DFT results

[DFT-PBEsol] θ-Al2O3 (space group C2/m), -4.5% biaxial strain in the (001) plane: strain normal to the (001) plane = 3.696 %